{"compound": "m-HfO2", "system": "Y_Hf-v_O associate, on the O site with 3 Hf neighbours at a mean 2.08 Å, net spin 0 μB at charge +1 and 1 μB at charge 0, in a metastable form at charge 0", "method": "HSE06 hybrid DFT", "mass-weighted displacement ΔQ between charge states +1 and 0 [amu^½ Å]": 3.43, "maximum displacement of any atom between the q = +1 and q = 0 geometries [Å]": 0.27}
{"compound": "HfZrO4", "space_group": "Pc", "system": "C on O's site next to Y on Zr's site, an ordered alloy, in its lowest form at each charge", "method": "DD-r²SCAN", "remark": "the supercell may bias an open shell's anisotropy; not checked against measurements", "lowest diagonal component of the elastic dipole tensor in its principal axes, for charge state +2 and a Fermi level at the valence band edge (positive if it swells the crystal) [eV]": 10.5, "elastic dipole tensor, middle principal component, q = +2, E_F at VBM, positive if the defect expands the lattice [eV]": 16.7, "P_1 in the +2 charge state for E_F = E_v (elastic dipole principal values ordered P_1 ≥ P_2 ≥ P_3, positive for dilatation of the crystal) [eV]": 23.7}
{"compound": "near-interface O interstitial at SiO2 on GaN(1-100)", "system": "0.7 Å into the amorphous SiO2 from interface 1, bonded to 2 Ga + 1 Si at charge +2, bonded to 1 Ga + 1 Si at charge -2", "method": "HSE06 hybrid DFT", "remark": "one site in one model", "total spin magnetization in charge state -2 [Bohr magnetons]": 0.00, "d(O–Si), shortest bond of the O atom, q = -2 [Å]": 1.587, "q_IAO(O), charge state -2 [e]": -0.91}
{"compound": "α-cristobalite SiO2(101) with 4.9 single silanols per nm²", "system": "band of the bend of OH bonded to B and Hf (mixed with the bend of OH bonded to Hf and Si; the lower in wavenumber of 2 such; one mode per cell) at the reacting site after the step B-O-H* + HfCl4 → B-O-HfCl3* + HCl (earlier: BCl3 binds at O-H and loses Cl as HCl, then H2O replaces the grafted group's Cl with OH, releasing HCl (twice)), 1.6 nm² cell", "method": "r²SCAN+rVV10", "remark": "not checked against measurements; the product may have lower forms", "per-cell infrared absorption intensity for light polarized normal to the surface [km/mol]": 26}